Computed values

MgCa₂S₃ (Immm), (010)-oriented surface, 13.8 Å thick film by LDA => calculated band gap 2.5 eV
GaNiRuMg (F-43m), (110)-oriented surface, 4.2 Å thick film by BEEF-vdW => calculated band gap 0.0 eV